Simulation summary

A free-standing (112) slab, 1.13 nm thick, of NbAs (niobium arsenide) (I41md, #109) (10-atomic-layer slab, asymmetric termination, ordered N adsorption on the Nb-terminated top side at a coverage of 3.2 × 10¹⁴ atoms/cm²) was studied in r2SCAN (remark: not checked against measurements; magnetic here, unlike the bulk, perhaps spuriously), where its adsorption energy per N atom relative to ½ N2 (negative = bound, no ZPE) equals -1.12 eV.